Computed values

At the DFT-r2SCAN level, hexagonal titanium tin hydride Ti3SnH (P63/mmc) shows a ΔE_f of -0.4 eV atom⁻¹. According to DFT-r2SCAN, tetragonal Th2CN (P4/mmm) has a ΔE_f of -1.1 eV atom⁻¹. At the DFT-PBEsol level, trigonal thallium telluride TlTe2 (P-3m1) shows a ΔE_f of 0.0 eV atom⁻¹. At the DFT-PBEsol level, cubic rubidium indium hydride RbInH3 (Pm-3m) shows a ΔE_f of 0.0 eV atom⁻¹. According to DFT-r2SCAN, orthorhombic Pt2Cs3Ge2Br (Cmcm) has a ΔE_f of -0.8 eV atom⁻¹. According to DFT-r2SCAN, tetragonal YPO4 (I-42m) has a ΔE_f of -3.2 eV atom⁻¹. According to DFT-r2SCAN, orthorhombic vanadium molybdenum boride VMoB3 (Cmcm) has a ΔE_f of -0.7 eV atom⁻¹. According to DFT-PBE, trigonal Na-Au-Bi compound NaAu3Bi2 (P3m1) has a ΔE_f of -0.1 eV atom⁻¹. According to DFT-PBEsol, SrCa2Pd (Cmcm) has a ΔE_f of -0.4 eV atom⁻¹. At the DFT-r2SCAN level, trigonal Ti-Nb-Cu compound TiNb10Cu (P3m1) shows a ΔE_f of 0.0 eV atom⁻¹. According to DFT-r2SCAN, rhombohedral RbGeI3 (R3c) has a ΔE_f of -0.9 eV atom⁻¹. At the DFT-r2SCAN level, KSmO2 (R-3m) shows a ΔE_f of -2.9 eV atom⁻¹. At the DFT-r2SCAN level, tetragonal Zr-Ga-Al compound ZrGa2Al (I4/mmm) shows a ΔE_f of -0.5 eV atom⁻¹. At the DFT-PBEsol level, hexagonal yttrium copper silicide Y6Cu5Si7 (P-62m) shows a ΔE_f of -0.8 eV atom⁻¹. According to DFT-r2SCAN, tetragonal lithium nickel boride LiNi2B2 (I41/amd) has a ΔE_f of -0.2 eV atom⁻¹. According to r2SCAN+rVV10, monoclinic thorium carbide ThC2 (C2) has a ΔE_f of -0.4 eV atom⁻¹. Experimentally, ThC2 (monoclinic, C2/c) has a formation enthalpy of -0.4049 eV/atom (298 K).